Simulation summary

DFT (PBEsol) gives a (010)-oriented surface of intermetallic TiTaCoAl₃ (Amm2) (7.5 Å thick film) a mean nearest-neighbour (NN) spacing of 2.523 Å, a slab thickness between the outermost nuclei of 5.742 Å and a smallest interatomic separation of 2.355 Å.
DFT (LDA) gives a (001)-oriented surface of rock-salt cadmium(II) oxide (11.6 Å thick film) a mean nearest-neighbour (NN) spacing of 2.323 Å, a slab thickness between the outermost nuclei of 9.317 Å and a smallest interatomic separation of 2.317 Å.
DFT (PBEsol) gives a (001)-oriented surface of rock-salt hafnium mononitride (9.0 Å thick film) a mean nearest-neighbour (NN) spacing of 2.177 Å, a slab thickness between the outermost nuclei of 6.827 Å and a smallest interatomic separation of 2.102 Å.
DFT (PBE) gives a (001)-oriented surface of ordered RuGe₀.₅Si₀.₅ (P2₁) (4.8 Å thick film) a mean nearest-neighbour (NN) spacing of 2.448 Å, a slab thickness between the outermost nuclei of 3.742 Å and a smallest interatomic separation of 2.382 Å.
DFT (PBE) gives the (110) surface of B2 NiAl (Pm-3m) (10.2 Å film) a mean nearest-neighbour (NN) spacing of 2.468 Å, a slab thickness between the outermost nuclei of 8.337 Å and a smallest interatomic separation of 2.422 Å.
DFT (PBEsol) gives a (001)-oriented surface of Hf₃C₂N (I4/mmm) (13.7 Å thick film) a mean nearest-neighbour (NN) spacing of 2.217 Å, a slab thickness between the outermost nuclei of 11.35 Å and a smallest interatomic separation of 2.136 Å.
PBE+D3(BJ) predicts that tin(IV) chloride (P2/c) (remark: doubtful) has a mean nearest-neighbour (NN) spacing of 2.414 Å.
DFT (PBEsol) predicts that a (110) film of lithium metal (t ≈ 11 Å, outermost Li atoms replaced with Cd) has a mean nearest-neighbour (NN) spacing of 2.847 Å, a z_max − z_min of the atomic positions of 8.546 Å and a nearest-neighbor distance between a substituted site and the rest of the film of 2.784 Å.
DFT (PBE) predicts that the (110) surface of In (Im-3m) (5.4 Å film) has a mean nearest-neighbour (NN) spacing of 3.286 Å, a slab thickness between the outermost nuclei of 2.768 Å and a smallest interatomic separation of 3.286 Å.
DFT (PBEsol) predicts that a (112̄0)-oriented surface of GeSb₂Se₄ (R3̄m) (3.9 Å thick film) has a mean nearest-neighbour (NN) spacing of 2.510 Å, a slab thickness between the outermost nuclei of 2.629 Å and a smallest interatomic separation of 2.417 Å.
PBE+D3(BJ) gives a sheet of CdCl2-type nickel(II) chloride (R3̄m) (layer count 1) a mean nearest-neighbour (NN) spacing of 2.389 Å, a z_max − z_min of the atomic positions of 2.631 Å and a unit cell dimension a of 3.454 Å.
DFT (PBE) predicts that the (010) surface of AuAl (P21/m) (5.2 Å film) has a mean nearest-neighbour (NN) spacing of 2.560 Å, a slab thickness between the outermost nuclei of 3.328 Å and a smallest interatomic separation of 2.541 Å.